DFT-HSE06 gives the Ca vacancy (VCa) in spurrite (Ca₅Si₂O₈(CO₃)) (4e site (0.33, 0.01, 0.13)) an acceptor level (-1/0) above Ev of 0.33 eV and an acceptor level (-1/0) below Ec of 6.07 eV.

DFT-HSE06 gives the F–N complex (FO–NO) in rhombohedral LaAlO₃ (remark: the host may rearrange around F_O–N_O(+3); the host may rearrange around F_O–N_O(+2)) a triple donor level (+2/+3) above Ev of 1.14 eV and a triple donor level (+2/+3) below Ec of 4.32 eV.